Computed values

SrCaLa2Ru in P4/mmm | r²SCAN | interstitial electron count per f.u. 0.03
La6Pt2N in P21/c | r²SCAN | avg. Bader charge (La) 1.06 e | avg. Bader charge (Pt) -2.22 e | avg. Bader charge (N) -1.80 e